Calculated properties

Si-I, technetium interstitial defect, charge 0, spin 1/2, about D2d symmetry, nucleus: Si with 4 Si at 2.33 to 2.36 Å, 4.78 Å from the atom with the most spin, mean of 4 alike
functional: HSE
remark: sensitive to the k-mesh; the isotropic part lacks core polarization
²⁹Si a_iso: 6.36 MHz
silicon-29 dipolar hyperfine coupling constant (A∥ − A_iso)/2: 0.22 MHz